Simulation summary

Compound  Case  Method  Remark  Energy barrier for permeation from the gas phase to the highest saddle point on the most favourable path through the glass [eV]  E$_{TS}$ − E$_{min}$ for diffusion (TS: highest point of the easiest path through the glass, min: lowest-energy site) [eV]  Zero-point energy correction to the permeation barrier [eV]
hydrogenated amorphous silicon, with 10% H (modelled as H12Si108)  one H2O molecule, at one cell's bottleneck, in a ring of 10 Si atoms, centred 1.96 Å from the nearest atom of the undisturbed glass, closest contact O to Si 1.94 Å  r²SCAN+rVV10  not checked against measurements; a learned potential made the glass; bonds of the glass change; for the intact gas, which may also react with the glass; the gas is partly an ion, which semilocal DFT favours; a lower path may be missing  2.64  3.13  0.00